{"formula": "V2CoS6", "sg": "C2/m, no. 12", "case": "calculated at 600 K", "xc": "r2SCAN+rVV10", "remark": "metallic, and in good metals electrons carry most of the heat; the lattice part leaves out scattering by electrons, so may be too high", "lattice contribution to the thermal conductivity parallel to a [W/m·K]": 1.7, "lattice contribution to the b-axis thermal conductivity [W/m·K]": 13, "κ_L,c [W/m·K]": 7.6}